Simulation summary

* hydroxylated monoclinic HfO2(-111), with 2.3 terminal OH and 2.3 bridging OH per nm², surface O atom (bonded to Hf, and to Hf of the adsorbate; accepting an H bond from O; level with the adsorbate-free surface's top heavy atom) beside the adsorbed product of the step O-Hf(NEtMe)3* → O-HfH(NEtMe)2* + MeN=CHMe (earlier: Hf(NEtMe)4 binds at O-H and loses NEtMe as HNEtMe), coverage 0.76 per nm²: r²SCAN+rVV10 (remark: the product may have lower forms) bond length d(O-Hf) 2.06 Å, d(O–Hf_ads) 1.90 Å, H-bond distance as acceptor, measured to the H on the donor O 2.03 Å
* silanol-terminated SiO2 (α-cristobalite, (101) face) with 4.9 single ≡Si–OH sites per nm², O atom (in C6H20HfLaN3O2; bonded to Hf and La) of the adsorbed product of the step La-O-H* + Hf(NMe2)4 → La-O-Hf(NMe2)3* + HNMe2 (earlier: LaCp3 binds at O-H and loses Cp as CpH, then H2O replaces the grafted group's Cp with OH, releasing CpH (twice)), surface coverage 0.61 nm⁻²: r²SCAN+rVV10 (remark: the product may have lower forms) bond length d(O-Hf) 1.88 Å, bond length d(O-La) 2.24 Å, height z (z = 0 at the top heavy atom of the adsorbate-free surface) 0.5 Å